r2SCAN predicts that orthorhombic Pu$_{3}$O$_{8}$ in Cmcm has a magnetic polarization J of 0.55 T. r2SCAN predicts that hexagonal Co$_{11}$Er$_{3}$B$_{4}$ in P6/mmm has a mean atomic volume of 11.6 Å^3/atom.